Simulation summary

Within r2SCAN, one impact of a neutral 50 eV Ar atom on H-terminated Si(111) with 5.2 H per nm² replaced by F (incident along the surface normal, on a trajectory passing 1.28 Å from the F atom 1.6 Å above the top and 1.25 Å from the Si atom 0.1 Å below the top, substrate at 0 K) (remark: not checked against measurements; a longer run might end differently; one trajectory, not a mean) is found to have a net energy change after the Ar impact: relaxed slab with the Ar plus whatever left it at rest, minus pristine slab plus free Ar of 11.60 eV. One impact of a neutral 75 eV Ar atom on fluorinated m-HfO2(-111) slab with F coverage of 18.3 nm⁻² (incident along the surface normal, aim point 0.1 Å from the topmost Hf, trajectory 0.54 Å from F (1.8 Å above the top) and 0.10 Å from a top Hf, T = 0 K) was studied in PBEsol on r²SCAN geometries (remark: not checked against measurements; one trajectory, not a mean), where its energy of the relaxed post-impact slab and all outgoing species at rest, relative to the initial slab plus the isolated projectile equals 7.79 eV. One impact of a neutral 25 eV He atom on pristine tungsten (100) surface (impacting along the normal, in-plane distances 1.16 Å and 1.63 Å from two uppermost W atoms, at 0 K) was studied in RPBE on r²SCAN geometries (remark: not checked against measurements; a longer run might end differently; one trajectory, not a mean), where its net energy change after the He impact: relaxed slab with the He plus whatever left it at rest, minus pristine slab plus free He equals 5.66 eV. One impact of a neutral 25 eV Ar atom on α-cristobalite SiO2(101) with 4.9 × 10¹⁴ Cl atoms/cm² (incident along the surface normal, on a trajectory passing 1.52 Å from the Cl atom 1.5 Å above the top and 1.48 Å from the Si atom 0.5 Å below the top, substrate at 0 K) was studied in RPBE on r²SCAN geometries (remark: not checked against measurements; one trajectory, not a mean), where its net energy change after the Ar impact: relaxed slab with the Ar plus whatever left it at rest, minus pristine slab plus free Ar equals 2.59 eV.